Calculated properties

With GW (G0W0@r2SCAN), we obtain for half-Heusler PdSnTi (start: r²SCAN) a calculated band gap of 0.63 eV. Calculations on MnPdAs (P-62m) with r2SCAN+rVV10 yield a calculated band gap of 0.00 eV.